Calculated properties

With rev-vdW-DF2, we obtain for solid Eu(C4H14NSi2)3(thf)2 (C4H14NSi2 has SMILES C[SiH](C)[N-][SiH](C)C) (molecular crystal, space group P21/c, 4 formula units per primitive cell) a mean Eu–N bond distance of 2.308 Å, a mean Eu–O bond distance of 2.443 Å, a shortest intermolecular silicon–hydrogen contact distance of 3.12 Å, a shortest intermolecular hydrogen–hydrogen contact distance of 2.15 Å and a shortest intermolecular carbon–hydrogen contact distance of 2.86 Å.